First-principles data

| Crystal | System | Theory | Remark | Length of the breaking Ni-O bond in the transition state [angstrom] | Magnitude of the imaginary frequency at the transition state in the rigid-slab approximation [cm⁻¹] | Total net Bader charge of the adsorbed species in the TS geometry [e] | ZPE correction to Ea,fwd [eV] |
|---|---|---|---|---|---|---|---|
| reaction Ni(dmap)2* → Ni(dmap)* + dmap* on Al/Ni-terminated NiAl(110) precovered with 1.8 dmap per nm² | 1.64 nm² cell, dmap: 1-dimethylamino-2-propoxide | rev-vdW-DF2 | the layer rearranges into a higher form than its reference, and a lower one may exist; the search may have missed a lower arrangement of the layer; DFT didn't follow the whole path | 1.93 | 64 | -0.53 | -0.05 |
| the reaction Ni(CH3C(O)CHC(CH2)O)(acac)* → Ni(acac)* + CH3C(O)CHC(CH2)O* on Al-terminated Ni2Al3(10-11) | acac: acetylacetonate | rev-vdW-DF2 | the barrier may be far too high, as the path may not begin at the reactant's lowest pose | 3.07 | 73 | -3.76 | 0.02 |